Calculated properties

Compound, Space group, System, Method, Result
Mn₂Ni₅Si, "Pbam, orthorhombic", -, BEEF-vdW, electronic density of states near the Fermi level (within about 0.4 eV) 0.557 states/eV per atom; spin polarization around the Fermi energy -14.73 %; largest atomic spin magnetic moment 3.446 μ_B
Nb2AlC MAX phase, P63/mmc, "Mg substituting for Al, 25% Mg", r²SCAN, electronic density of states near the Fermi level (within about 0.4 eV) 0.408 states/eV per atom
LuLaO₂, "R3̄m, rhombohedral", "neutral O vacancy (V_{O}), supercell of 28 atoms", LDA, electronic density of states near the Fermi level (within about 0.4 eV) 0.312 states/eV per atom
ZrMoN₂, "Pnma, orthorhombic", "O-on-N substitution (O_{N}) (next to 3 Mo and 3 Zr), on 1 of 16 sublattice sites", HSE06, electronic density of states near the Fermi level (within about 0.4 eV) 0.183 states/eV per atom
Nb₁₅Rh, "Pm3̄m, cubic", -, r²SCAN+SOC, electronic density of states near the Fermi level (within about 0.4 eV) 1.123 states/eV per atom
TiWRu₃Co₃, "P4̄m2, tetragonal", "neutral Co vacancy (V_{Co}) (next to 2 Co, 6 Ru, 2 Ti and 2 W), supercell of 32 atoms", PBEsol, electronic density of states near the Fermi level (within about 0.4 eV) 1.104 states/eV per atom
Y₈Ge₅Sn, "I4̄, tetragonal", "Sb-on-Ge substitution (Sb_{Ge}) (site 1 of 2), on 1 of 10 sublattice sites", r²SCAN, electronic density of states near the Fermi level (within about 0.4 eV) 0.522 states/eV per atom
LaY₂Ir₇Cu₂, "C2/m, monoclinic", "Lu-on-Y substitution (Lu_{Y}), on 1 of 6 sublattice sites", HSE06, electronic density of states near the Fermi level (within about 0.4 eV) 0.516 states/eV per atom